Within PBE, TiHf$_{2}$SiO$_{8}$ in Pm, no. 6 (remark: doubtful: it includes the strain energy of another functional's geometry) is found to have an energy of mixing from HfTiO4 and HfSiO4 in the P21/m structure of 40.84 meV/atom.